Calculated properties

Task: estimate the DFT-r2SCAN result for TiOF (space group Pmn21).
Answer: E_form -3.35 eV per atom

Q: What does r2SCAN+rVV10 give for monoclinic RbVS2 (space group C2/c)?
A: The E_form is -1.31 eV per atom.

Task: estimate the DFT-HSE06 result for trigonal Ba5Lu2Hf5O18 (space group P3).
Answer: E_form -3.45 eV per atom

Q: What does r2SCAN+U give for monoclinic diiron trioxide (space group Cm)?
A: The E_form is -1.61 eV per atom.
When Fe2O3 (trigonal, R-3c) is measured, the formation enthalpy is -824 kJ/mol.

Task: estimate the DFT-PBE result for LaVO4 (space group P4/nbm) (no spin).
Answer: E_form -2.96 eV per atom

Task: estimate the r2SCAN+U result for orthorhombic MgVF4 (space group Cmmm).
Answer: E_form -3.42 eV per atom

Q: What does r2SCAN+U give for rhombohedral Cs2U3Ti2O13 (space group R-3m)?
A: The E_form is -3.15 eV per atom.

Q: What does DFT-PBE give for rhombohedral trilithium borate (space group R3m)?
A: The E_form is -2.23 eV per atom.

Task: estimate the DFT-HSE06 result for orthorhombic Rb2NaInP2 (space group Ibam).
Answer: E_form -0.48 eV per atom

Q: What does DFT-r2SCAN give for cubic Tm3AuC (space group Pm-3m)?
A: The E_form is -0.60 eV per atom.

Task: estimate the rev-vdW-DF2 result for triclinic diarsenic tritelluride (space group P1).
Answer: E_form 0.03 eV per atom
In the lab, As2Te3 (monoclinic, C2/m) shows a formation enthalpy of -37.7 kJ/mol, or -0.0781 eV/atom (298.15 K).

Q: What does DFT-r2SCAN give for orthorhombic Li3BiF6 (space group Cmc21)?
A: The E_form is -2.90 eV per atom.